First-principles data

* K₄VBr₆ (#167): r2SCAN+U+rVV10 shifted to the HSE06 gap absorption threshold for vertical transitions at α = 1 μm⁻¹ 4.26 eV, calculated optical absorption onset relative to Eg 0.05 eV, absorption threshold for vertical transitions at α = 10 μm⁻¹ 5.78 eV, α_direct at λ = 589 nm 0.00 per μm, ideal PCE at 0.5 μm absorber thickness (direct transitions only) 0.0 %
* CoNi₈ (#139): r²SCAN fractional change in magnetic moment per fractional change in volume 0.62, bulk modulus of elasticity 212 GPa